Computed values

* MnCoTe2 (space group No. 115): rVV10 (remark: doubtful) bulk elastic modulus 15 GPa
* Sr2Ni4GeSi (space group P-3m1): WC (remark: doubtful: it includes the strain energy of another functional's geometry) E_f -0.47 eV/atom
* Fe5Pt4Pd (space group P4/mmm), (110) surface, 3.8 Å film: HSE06 (remark: doubtful: the cells may be in different spin or electronic states, so their differences needn't come from the stated change) net magnetic moment μ 1.89 Bohr magnetons per atom
* Hg2Mg5CdTe8 (space group Pm): HSE06 (remark: doubtful: it includes the strain energy of another functional's geometry) enthalpy of mixing ΔH_mix from the R3m end members HgCd3Te4 and HgMg3Te4 0.643 meV atom⁻¹
* Zr2Co3Si4 (space group No. 64), (110) face, film thickness 9.6 Å: LDA E_vac − E_F 4.63 eV
* CsSnS3, (110) film, about 7 Å thick, with O for the outermost S: PBEsol theoretical electronic band gap 2.03 eV
* SrYCuSeTe2 (space group No. 63), Ni_Cu, on 1 of 6 sublattice sites: r2SCAN net spin magnetization integrated over the cell 1 μB, largest atomic spin magnetic moment 0.892 μB
* NbW2 (space group P-3m1), (10-10) surface, 11.7 Å film: rev-vdW-DF2 mean density of states in a window of roughly ±0.2 eV centred on E_F 0.655 states/eV per atom
* BaSrIn, (110) film, about 14 Å thick, with Na for the outermost Ba: HSE06 theoretical electronic band gap 0.00 eV
* ScVSb (space group No. 62): HISS theoretical electronic band gap 0.00 eV
* MnGaAl2 (space group No. 139), (100) face, film thickness 5.6 Å: r2SCAN mean density of states in a window of roughly ±0.2 eV centred on E_F 0.507 states/eV per atom, largest atomic spin magnetic moment 3.826 μB
* AuNbS3 (space group No. 63), neutral H_i, periodic cell with 30 atoms: HSEsol mean density of states in a window of roughly ±0.4 eV centred on E_F 0.127 states/eV per atom
* LaAg6Al2 (space group No. 123), neutral V_La, supercell size: 36 atoms, reference: pure elements: HSE06 (remark: doubtful: it includes the strain energy of another functional's geometry) formation enthalpy 4.37 eV
* ZrPtSe2Te2 (space group P3m1), neutral Zr vacancy (next to 3 Se and 3 Te), 36-atom cell: HSE06 mean density of states in a window of roughly ±0.4 eV centred on E_F 0.237 states/eV per atom
* CaTiN2 (space group Pmmn), Si substituting for N (6-fold site), 1 in 16: BLYP (remark: doubtful) net spin magnetization integrated over the cell 0.333 μB, largest atomic spin magnetic moment 0.179 μB
* Mo8Cr (space group No. 139), (110) face, film thickness 13.1 Å: HSE06 E_vac − E_F 4.72 eV
* cubic perovskite strontium titanate, Sc_Sr, on 1 of 8 sublattice sites: r2SCAN lattice constant a 3.894 Å, ⟨d_NN⟩ (dopant site, 12-fold coordination) 2.665 Å, volume change per atom -0.992 %
* Ge11Si5 (space group No. 8): r2SCAN lattice constant a 25.93 Å, unit-cell parameter b 3.958 Å, cell length c 6.850 Å, ∠(a, c) of the conventional cell 95.02 deg
* Pt2Se3Te (space group No. 11), two-dimensional (2D) nanosheet, number of layers: 1: r2SCAN CBM depth below vacuum 4.86 eV
* Fe4Ni (space group R-3m), (10-11) surface, 8.4 Å film: r2SCAN+rVV10 mean density of states in a window of roughly ±0.2 eV centred on E_F 0.867 states/eV per atom, spin polarization ratio near the Fermi energy -67.14 %, largest atomic spin magnetic moment 3.118 μB
* PbCd3SeTe3 (space group No. 25), neutral V_Pb, supercell size: 32 atoms, reference: pure elements: r2SCAN formation enthalpy 1.78 eV
* Ti6TaMoCu4 (space group I4/mmm): vdW-DF3-opt2 average volume per atom 14.9 Å3/atom
* Ni2PO5 (space group Fddd), neutral Ni-on-P antisite, 32-atom cell: HSE06 mean density of states in a window of roughly ±0.4 eV centred on E_F 0.070 states/eV per atom, spin polarization ratio near the Fermi energy 33.61 %, net spin magnetization integrated over the cell 2.999 μB, largest atomic spin magnetic moment 1.778 μB
* Ba2Cu2BiS5 (space group C2/m), (010) surface, 6.0 Å film: HSE06 theoretical electronic band gap 0.00 eV